DFT results

When (111) cleavage through a layer of substitutional Pd on Co sites in CoSi₂ in Fm-3m (C1 fluorite type, Pd density 2.05 nm⁻² (1/4 planar primitive cells), cell kept neutral, split between atomic planes 1.53 Å apart, Si as the outermost layer on each side) is calculated with PBEsol on rescaled r²SCAN geometries (remark: not checked against measurements), the change in work of separation per Pd solute atom vs. the undoped crystal, without surface relaxation is -0.58 eV, the peak cohesive stress in unrelaxed cleavage, approximated by the stress at r2SCAN's peak-stress opening is 27.6 GPa and the relative shift of the maximum traction from the pure-crystal value, estimated at the opening of maximum traction in r2SCAN is -5.3 %.